First-principles data

DFT (r2SCAN) run on C-doped Si3Ge (P-4m2, 1.04% of Si sites substituted, 3.8×10²⁰ cm⁻³), ordered alloy, periodic array of neutral dopants, site beside 4 Si, at the undoped r2SCAN lattice, site symmetry -42m (remark: not checked against measurements; another form is close in energy, and other methods may prefer it) finished: Δa/a per unit doping concentration = -8.16 Å^3, calculated band gap change due to dopant-induced lattice strain alone = -0.021 eV